Simulation summary

Within r²SCAN+rVV10, Ru_3/TaC(100) (clean surface) (minimum-energy configuration found, non-reacted with the surface) (remark: this method missed its lab check) is found to have a binding energy per atom against isolated adatoms (positive if bound) of 0.68 eV, an energy to detach one atom as an isolated adatom of 1.01 eV, an energy per atom relative to the bulk metal of 1.38 eV and a binding energy per atom against free atoms (positive if bound) of 5.29 eV.
SiH(NMe2)3 adsorbed on hydroxylated monoclinic ZrO2(-111), with 4.5 bridging OH per nm² (associative (non-dissociative) adsorption at 0.75 nm⁻²) was studied in r²SCAN+rVV10 (remark: a bond of the surface opens), where its net Bader charge on the adsorbate equals 0.08 e and its vacuum level shift on adsorption equals -0.67 eV.
Within scalar-relativistic r²SCAN, an isolated system of one neutral cesium atom and one neutral tantalum atom (spin treatment: unrestricted, state: lowest found) is found to have an expectation value of S² (0.9 Å apart) of 2.01, an expectation value of S² (1 Å apart) of 2.01, an expectation value of S² (1.1 Å apart) of 2.02, an expectation value of S² (1.2 Å apart) of 2.02, an expectation value of S² (1.3 Å apart) of 6.02 and an expectation value of S² (1.4 Å apart) of 6.02.
Within PBEsol + dilute-defect thermodynamics, Va_Y in YSi (space group Cmcm) (remark: not checked against measurements) is found to have an effective formation energy at low temperature (stoichiometric crystal) of 2.28 eV.
Within ωB97M-V without VV10//ωB97X-D3(BJ), gaseous NbF4 (name: niobium tetrafluoride) is found to have a dipole moment of 0.01 D.
Within DFT-r2SCAN, an O atom (bonded to 4 In; to 2 In and 1 Ga without the defect; 2.58 Å from the defect) at interstitial H (charge -1; as H on metal; nearest metals Ga at 1.5 Å, In at 2.3 Å, In at 2.9 Å, In at 3.1 Å and In at 3.3 Å) in amorphous In-Ga-Zn oxide (In:Ga:Zn = 2:1:1) (remark: such values missed their lab check; a learned potential made the glass; usually not the lowest form at this charge; includes a lasting rearrangement of the glass) is found to have a quadrupole coupling C_Q of ¹⁷O of 1.97 MHz and a field-gradient asymmetry η of 0.81.
The reaction O-H* + GeH4 → O-GeH3* + H2 on SiOCH, modeled as methylated amorphous SiO2 with 2.8 Si-CH3 and 1.4 OH per nm² (at a gas pressure of 10 Pa, in a 1.45 nm² simulation cell) was studied in transition-state theory on rev-vdW-DF2//r²SCAN+rVV10 (remark: this method missed its lab check on sticking probabilities; one patch of a glass that a learned potential made; the slab may have a lower form), where its log10 of the net rate per site in s⁻¹, ignoring competing reactions (150 °C) equals -17.7, its log10 of the net rate per site in s⁻¹, ignoring competing reactions (250 °C) equals -14.0, its log10 of the net rate per site in s⁻¹, ignoring competing reactions (350 °C) equals -11.5 and its log10 of the net rate per site in s⁻¹, ignoring competing reactions (450 °C) equals -9.6.
the gas-phase dissociation BCl(NEt2) → B(NEt2) + Cl was studied in ωB97M-V//ωB97X-D3(BJ) (remark: not checked against measurements), where its bond dissociation energy at 0 K equals 3.65 eV.
the gas-phase DEA reaction WF6 + e⁻ → WF5⁻ + F was studied in ωB97M-V//ωB97X-D3(BJ) (remark: not checked against measurements), where its thermochemical threshold energy at 0 K equals 2.57 eV.
Within LC-ωPBE-D3(BJ)/SMD//B3LYP-D4 with no outer waters, the aqueous conversion of [Co(H3SiO4)(OH)(H2O)4] (octahedral, quartet, ligand bound by 1 O, protonated at O ×3) to [Co(H3SiO4)(OH)(H2O)3] (trigonal bipyramidal, quartet, ligand bound by 1 O, protonated at O ×3) (balanced by liquid water; ligand, in any protonation state: silicate) (remark: not checked against measurements) is found to have a standard Gibbs energy change at 25 °C of -2.4 kJ/mol.
An In atom (bonded to 6 O at 2.04 to 2.61 Å) in amorphous InGaZnO4 (quenched structure 5, no defects) was studied in DFT-r2SCAN (remark: such values missed their lab check, which had only other elements; a learned potential made the glass; the sign means little, as η is near 1), where its quadrupole coupling C_Q of ¹¹⁵In equals -268 MHz and its field-gradient asymmetry η equals 0.96.
Within ωB97X-D3(BJ), gaseous Te(OEt)2 (name: diethoxotellurium) is found to have a Hirshfeld charge on the Te atom of 0.31 e and a Hirshfeld charge on each ethoxo ligand of -0.16 e.
loss of one H atom from adsorbed CH3C(CH2)CH2 to the surface, forming CH3C(CH)CH2* and H*, on Al-terminated RuAl(100) was studied in harmonic transition-state theory on r²SCAN+rVV10//rev-vdW-DF2 (remark: the same calculation in rev-vdW-DF2 missed its lab check on barriers), where its log10 of the forward rate constant in s⁻¹ (200 °C) equals -1.7, its log10 of the forward rate constant in s⁻¹ (300 °C) equals 0.9, its log10 of the forward rate constant in s⁻¹ (400 °C) equals 2.7 and its log10 of the backward rate constant in s⁻¹ (300 °C, per site at unit coverages) equals 8.3.
A Zn atom (bonded to 4 O at 1.91 to 2.03 Å) in amorphous In-Ga-Zn-O (In:Ga:Zn = 1:4:1) (quenched structure 1, no defects) was studied in LAK on r²SCAN geometries (remark: such values missed their lab check; a learned potential made the glass), where its quadrupole coupling C_Q of ⁶⁷Zn equals 26.5 MHz.
Within rev-vdW-DF2, In_3 on α-Al2O3(0001) with 15.3 μ-OH per nm² (hydroxylated surface) (minimum-energy configuration found, non-reacted with the surface) (remark: the same calculation in r2SCAN+rVV10 missed its lab check) is found to have a binding energy per atom against isolated adatoms (positive if bound) of 0.49 eV, an energy to detach one atom as an isolated adatom of 0.87 eV and a binding energy per atom against free atoms (positive if bound) of 1.37 eV.
Within LAK, CaIrSn2 (space group Cmcm) (r2SCAN structure, axes a < c < b) is found to have a product ρλ of resistivity and mean free path (constant mean free path, along a) of 15.2 ×10⁻¹⁶ Ω m², a product ρλ of resistivity and mean free path (constant mean free path, along b) of 31.2 ×10⁻¹⁶ Ω m², a product ρλ of resistivity and mean free path (constant mean free path, along c) of 21.2 ×10⁻¹⁶ Ω m² and a product ρλ of resistivity and mean free path (constant mean free path, from the conductivity's mean over directions) of 20.7 ×10⁻¹⁶ Ω m².
Zn on Si's site next to a vacancy of Si in diamond cubic Si (space group Fd-3m) (charge -2, spin 1, about C3v symmetry, nucleus: Si with 3 Si at 2.33 to 2.36 Å and 1 Zn at 2.38 Å, 4.33 Å from the atom with the most spin, mean of 3 alike) was studied in DFT-HSE06, where its net spin on the atom (in its Voronoi cell) equals 0.027 electrons, its net s spin on the atom (in its PAW sphere) equals 0.003 electrons and its net p spin on the atom (in its PAW sphere) equals 0.012 electrons.
Within ωB97X-D3(BJ), gaseous Ru(OAc)⁻ (quintet, anion of: (acetato)ruthenium) is found to have a zero-point energy of 1.371 eV, a lowest harmonic wavenumber of 34 cm-1 and a highest harmonic wavenumber of 3160 cm-1.
an unsupported 6-cation-layer ZrO2 (-111) slab cleaved from the monoclinic P21/c phase (bare, doped with 1 Si for Zr per 44 Å² cell, dopants in the outermost cation layer) was studied in LDA on r²SCAN+rVV10 geometries (remark: the same calculation in r2SCAN+rVV10 missed its lab check), where its segregation energy from the film's middle (negative if favorable) equals -1.158 eV per Si.
The B_C–F_i complex in 4H-SiC (space group P63mc) (4H polytype, charge +1, spin 1/2, on the quasi-cubic site of C, about Cs symmetry, nucleus: C with 4 Si at 1.87 to 1.92 Å, 3.15 Å from the atom with the most spin, mean of 2 alike) was studied in DD-PBE0 on HSE06 geometries, where its isotropic ¹³C hyperfine coupling a equals 2.36 MHz, its axial ¹³C hyperfine coupling b (A∥ = a + 2b) equals 3.78 MHz and its net spin on the atom (in its Voronoi cell) equals 0.031 electrons.
Within r²SCAN+rVV10, a free-standing (011) film of 8 cation layers cut from polar orthorhombic (Pca21) Hf0.5Zr0.5O2 (polar axis c, Hf and Zr in alternate planes, with 3 × (O replaced by 2 F) on each face per 37 Å² cell) (remark: not checked against measurements) is found to have a mean bond length in cation layer 1 (counted from the polarization's positive face) of 2.057 Å, a mean bond length in cation layer 2 (counted from the polarization's positive face) of 2.149 Å, a mean bond length in cation layer 3 (counted from the polarization's positive face) of 2.130 Å, a mean bond length in cation layer 4 (counted from the polarization's positive face) of 2.130 Å, a mean bond length in cation layer 5 (counted from the polarization's positive face) of 2.128 Å and a mean bond length in cation layer 6 (counted from the polarization's positive face) of 2.125 Å.
Within scalar-relativistic ωB97M-V, an isolated system of one neutral niobium atom and one neutral indium atom (spin treatment: unrestricted, state: lowest found) (remark: unlike r2SCAN's) is found to have a net number of unpaired spins (0.4 Å apart) of 2, a net number of unpaired spins (0.45 Å apart) of 2 and a net number of unpaired spins (1.6 Å apart) of 2.
Within DFT-r2SCAN, a stack of pseudomorphic Si on Si0.75Ge0.25(001) (interface 1) (remark: the same calculation in HSE06 missed its lab check) is found to have a valence band offset (VBM of Si0.75Ge0.25 less that of Si) of 0.14 eV.
The reaction Ru(tmm)(CO)3 → Ru(tmm)(CO)2* + CO (Ru(tmm)(CO)3 = tricarbonyl(trimethylenemethane)ruthenium) at a full inhibitor layer of trichloro(propyl)silane (bound by Si(nPr)Cl3 + H* → SiC3H7Cl2* + HCl; 2.6 per nm²), less one molecule per cell, on a-Si3N4 with 4.3 NH2/nm² and 4.3 NH/nm² (in-plane cell area 1.16 nm²) was studied in rev-vdW-DF2//r²SCAN+rVV10 (remark: not checked against measurements; its edge-sharing tetrahedra may be unusually reactive; one patch of a glass that a learned potential made; the slab has a lower form), where its reaction energy (from the separated reactants to the adsorbed products) equals 1.46 eV and its reaction energy (from the separated reactants to the separated products) equals 1.58 eV.